Calculations on H_{i}–Ag_{Si} in diamond cubic silicon (charge +1, spin 1/2, about C1 symmetry, nucleus: Si with 3 Si at 2.32 to 2.35 Å and 1 Ag at 2.52 Å, with the most spin) with r²SCAN on HSE06 geometries yield an integrated spin magnetization in the atom's Voronoi volume of 0.282 electrons.